DFT results

monoclinic Nb-Rh compound NbRh (space group P2/m) / r2SCAN / imaginary part of the interband dielectric function at 0.5 eV 103 / imaginary part of the interband dielectric function at 0.75 eV 65 / imaginary part of the interband dielectric function at 1 eV 47 / imaginary part of the interband dielectric function at 1.25 eV 37 / imaginary part of the interband dielectric function at 1.5 eV 34 / imaginary part of the interband dielectric function at 2 eV 26
orthorhombic Sc-Fe-Ga compound ScFeGa (space group Imma) / r2SCAN / imaginary part of the interband dielectric function at 3 eV 11 / imaginary part of the interband dielectric function at 5 eV 8.1